## tetragonal magnesium bismuthate (Bi2MgO6) in #136, temperature: 300, grain: 50, mass of: Mg, mass: 209.0
Boltzmann equation in r²SCAN, with Mg's mass set to 209 results
r2SCAN Boltzmann-transport lattice thermal conductivity κ_lat at room temperature, averaged over x, y and z, with the mass of one element artificially changed: 12.45 W m-1 K-1
r2SCAN Boltzmann-transport lattice thermal conductivity κ_l along the best-conducting direction at room temperature after mass substitution on one element: 12.60 W m-1 K-1
lowest directional κ_L at room temperature (r2SCAN, phonon BTE, mass of one element altered): 12.14 W m-1 K-1
κ_L,max/κ_L,min at room temperature (r²SCAN, BTE, mass of one element modified): 1.04
mean phonon thermal conductivity of the isotopically pure crystal at room temperature from the Boltzmann transport equation in r2SCAN, with the mass of one element altered: 13.01 W m-1 K-1
mean relative phonon linewidth at room temperature (BTE, r2SCAN, one element's mass changed): 1.12 %

## orthorhombic CuPtO2 in #53, temperature: 300, mass of: Pt, mass: 55.9
Boltzmann equation in r²SCAN+rVV10, with Pt's mass set to 55.9 results
remark: without scattering by spins
r2SCAN Boltzmann-transport lattice thermal conductivity κ_lat at room temperature, averaged over x, y and z, with the mass of one element artificially changed: 46.61 W m-1 K-1
r2SCAN Boltzmann-transport lattice thermal conductivity κ_l along the best-conducting direction at room temperature after mass substitution on one element: 48.88 W m-1 K-1
lowest directional κ_L at room temperature (r2SCAN, phonon BTE, mass of one element altered): 45.45 W m-1 K-1
κ_L,max/κ_L,min at room temperature (r²SCAN, BTE, mass of one element modified): 1.08
mean phonon thermal conductivity of the isotopically pure crystal at room temperature from the Boltzmann transport equation in r2SCAN, with the mass of one element altered: 47.48 W m-1 K-1
κ_L along a at room temperature (BTE, r2SCAN, one element's mass modified): 45.45 W m-1 K-1

## Be2Si5N8 in Pmn21, temperature: 300, mass of: Be, mass: 40.1
Boltzmann equation in r²SCAN, with Be's mass set to 40.1 results
r2SCAN Boltzmann-transport lattice thermal conductivity κ_lat at room temperature, averaged over x, y and z, with the mass of one element artificially changed: 72.10 W m-1 K-1
r2SCAN Boltzmann-transport lattice thermal conductivity κ_l along the best-conducting direction at room temperature after mass substitution on one element: 87.06 W m-1 K-1
lowest directional κ_L at room temperature (r2SCAN, phonon BTE, mass of one element altered): 51.37 W m-1 K-1
κ_L,max/κ_L,min at room temperature (r²SCAN, BTE, mass of one element modified): 1.69
mean phonon thermal conductivity of the isotopically pure crystal at room temperature from the Boltzmann transport equation in r2SCAN, with the mass of one element altered: 72.87 W m-1 K-1
mean relative phonon linewidth at room temperature (BTE, r2SCAN, one element's mass changed): 0.45 %

## tetragonal zinc metaborate (ZnB2O4) in #82, temperature: 300, mass of: Zn, mass: 9.0
Boltzmann equation in r²SCAN, with Zn's mass set to 9 results
r2SCAN Boltzmann-transport lattice thermal conductivity κ_lat at room temperature, averaged over x, y and z, with the mass of one element artificially changed: 60.38 W m-1 K-1
r2SCAN Boltzmann-transport lattice thermal conductivity κ_l along the best-conducting direction at room temperature after mass substitution on one element: 60.47 W m-1 K-1
lowest directional κ_L at room temperature (r2SCAN, phonon BTE, mass of one element altered): 60.20 W m-1 K-1
κ_L,max/κ_L,min at room temperature (r²SCAN, BTE, mass of one element modified): 1.00
mean phonon thermal conductivity of the isotopically pure crystal at room temperature from the Boltzmann transport equation in r2SCAN, with the mass of one element altered: 61.46 W m-1 K-1
mean relative phonon linewidth at room temperature (BTE, r2SCAN, one element's mass changed): 0.55 %

## pyrochlore Y2Ge2O7 in Fd-3m, temperature: 300, mass of: Y, mass: 27.0
Boltzmann equation in r²SCAN, with Y's mass set to 27 results
r2SCAN Boltzmann-transport lattice thermal conductivity κ_lat at room temperature, averaged over x, y and z, with the mass of one element artificially changed: 8.41 W m-1 K-1
r2SCAN Boltzmann-transport lattice thermal conductivity κ_l along the best-conducting direction at room temperature after mass substitution on one element: 8.41 W m-1 K-1
lowest directional κ_L at room temperature (r2SCAN, phonon BTE, mass of one element altered): 8.41 W m-1 K-1
κ_L,max/κ_L,min at room temperature (r²SCAN, BTE, mass of one element modified): 1.00
mean phonon thermal conductivity of the isotopically pure crystal at room temperature from the Boltzmann transport equation in r2SCAN, with the mass of one element altered: 8.51 W m-1 K-1
mean relative phonon linewidth at room temperature (BTE, r2SCAN, one element's mass changed): 2.05 %

## rhombohedral GaAlO3 in #148, temperature: 300, mass of: Ga, mass: 27.0
Boltzmann equation in r²SCAN, with Ga's mass set to 27 results
r2SCAN Boltzmann-transport lattice thermal conductivity κ_lat at room temperature, averaged over x, y and z, with the mass of one element artificially changed: 23.59 W m-1 K-1
r2SCAN Boltzmann-transport lattice thermal conductivity κ_l along the best-conducting direction at room temperature after mass substitution on one element: 23.70 W m-1 K-1
lowest directional κ_L at room temperature (r2SCAN, phonon BTE, mass of one element altered): 23.37 W m-1 K-1
κ_L,max/κ_L,min at room temperature (r²SCAN, BTE, mass of one element modified): 1.01
mean phonon thermal conductivity of the isotopically pure crystal at room temperature from the Boltzmann transport equation in r2SCAN, with the mass of one element altered: 23.69 W m-1 K-1
mean relative phonon linewidth at room temperature (BTE, r2SCAN, one element's mass changed): 1.04 %

## zinc-blende ZnS in F-43m, temperature: 300, grain: 20, mass of: S, mass: 16.0
Boltzmann equation in r²SCAN, with S's mass set to 16 results
r2SCAN Boltzmann-transport lattice thermal conductivity κ_lat at room temperature, averaged over x, y and z, with the mass of one element artificially changed: 40.50 W m-1 K-1
r2SCAN Boltzmann-transport lattice thermal conductivity κ_l along the best-conducting direction at room temperature after mass substitution on one element: 40.50 W m-1 K-1
lowest directional κ_L at room temperature (r2SCAN, phonon BTE, mass of one element altered): 40.50 W m-1 K-1
κ_L,max/κ_L,min at room temperature (r²SCAN, BTE, mass of one element modified): 1.00
mean phonon thermal conductivity of the isotopically pure crystal at room temperature from the Boltzmann transport equation in r2SCAN, with the mass of one element altered: 46.44 W m-1 K-1
mean relative phonon linewidth at room temperature (BTE, r2SCAN, one element's mass changed): 0.60 %

## tetragonal HgZnTe2 in #122, temperature: 300, mass of: Hg, mass: 65.4
Boltzmann equation in r²SCAN+rVV10, with Hg's mass set to 65.4 results
r2SCAN Boltzmann-transport lattice thermal conductivity κ_lat at room temperature, averaged over x, y and z, with the mass of one element artificially changed: 2.11 W m-1 K-1
r2SCAN Boltzmann-transport lattice thermal conductivity κ_l along the best-conducting direction at room temperature after mass substitution on one element: 2.17 W m-1 K-1
lowest directional κ_L at room temperature (r2SCAN, phonon BTE, mass of one element altered): 1.99 W m-1 K-1
κ_L,max/κ_L,min at room temperature (r²SCAN, BTE, mass of one element modified): 1.09
mean phonon thermal conductivity of the isotopically pure crystal at room temperature from the Boltzmann transport equation in r2SCAN, with the mass of one element altered: 2.13 W m-1 K-1
mean relative phonon linewidth at room temperature (BTE, r2SCAN, one element's mass changed): 2.94 %

## rhombohedral Pb3Ge10Te10S3 in #146, temperature: 300, mass of: Pb, mass: 72.6
Boltzmann equation in r²SCAN+rVV10, with Pb's mass set to 72.6 results
r2SCAN Boltzmann-transport lattice thermal conductivity κ_lat at room temperature, averaged over x, y and z, with the mass of one element artificially changed: 1.07 W m-1 K-1
r2SCAN Boltzmann-transport lattice thermal conductivity κ_l along the best-conducting direction at room temperature after mass substitution on one element: 1.23 W m-1 K-1
lowest directional κ_L at room temperature (r2SCAN, phonon BTE, mass of one element altered): 0.74 W m-1 K-1
κ_L,max/κ_L,min at room temperature (r²SCAN, BTE, mass of one element modified): 1.67
mean phonon thermal conductivity of the isotopically pure crystal at room temperature from the Boltzmann transport equation in r2SCAN, with the mass of one element altered: 1.07 W m-1 K-1
mean relative phonon linewidth at room temperature (BTE, r2SCAN, one element's mass changed): 2.76 %

## monoclinic HfSe2S in #11, temperature: 300, mass of: Se, mass: 32.1
Boltzmann equation in r²SCAN+rVV10, with Se's mass set to 32.1 results
r2SCAN Boltzmann-transport lattice thermal conductivity κ_lat at room temperature, averaged over x, y and z, with the mass of one element artificially changed: 2.83 W m-1 K-1
r2SCAN Boltzmann-transport lattice thermal conductivity κ_l along the best-conducting direction at room temperature after mass substitution on one element: 4.94 W m-1 K-1
lowest directional κ_L at room temperature (r2SCAN, phonon BTE, mass of one element altered): 0.33 W m-1 K-1
κ_L,max/κ_L,min at room temperature (r²SCAN, BTE, mass of one element modified): 14.94
mean phonon thermal conductivity of the isotopically pure crystal at room temperature from the Boltzmann transport equation in r2SCAN, with the mass of one element altered: 2.85 W m-1 K-1
mean relative phonon linewidth at room temperature (BTE, r2SCAN, one element's mass changed): 5.20 %

## cubic Cd3ZnSe4 in #215, temperature: 300, mass of: Zn, mass: 112.4
Boltzmann equation in r²SCAN, with Zn's mass set to 112.4 results
r2SCAN Boltzmann-transport lattice thermal conductivity κ_lat at room temperature, averaged over x, y and z, with the mass of one element artificially changed: 6.86 W m-1 K-1
r2SCAN Boltzmann-transport lattice thermal conductivity κ_l along the best-conducting direction at room temperature after mass substitution on one element: 6.86 W m-1 K-1
lowest directional κ_L at room temperature (r2SCAN, phonon BTE, mass of one element altered): 6.86 W m-1 K-1
κ_L,max/κ_L,min at room temperature (r²SCAN, BTE, mass of one element modified): 1.00
mean phonon thermal conductivity of the isotopically pure crystal at room temperature from the Boltzmann transport equation in r2SCAN, with the mass of one element altered: 6.98 W m-1 K-1
mean relative phonon linewidth at room temperature (BTE, r2SCAN, one element's mass changed): 2.65 %

## tetragonal PbPt2S3 in #92, temperature: 300, mass of: Pb, mass: 137.3
Boltzmann equation in r²SCAN, with Pb's mass set to 137.3 results
r2SCAN Boltzmann-transport lattice thermal conductivity κ_lat at room temperature, averaged over x, y and z, with the mass of one element artificially changed: 2.67 W m-1 K-1
r2SCAN Boltzmann-transport lattice thermal conductivity κ_l along the best-conducting direction at room temperature after mass substitution on one element: 3.07 W m-1 K-1
lowest directional κ_L at room temperature (r2SCAN, phonon BTE, mass of one element altered): 1.88 W m-1 K-1
κ_L,max/κ_L,min at room temperature (r²SCAN, BTE, mass of one element modified): 1.63
mean phonon thermal conductivity of the isotopically pure crystal at room temperature from the Boltzmann transport equation in r2SCAN, with the mass of one element altered: 2.74 W m-1 K-1
mean relative phonon linewidth at room temperature (BTE, r2SCAN, one element's mass changed): 1.05 %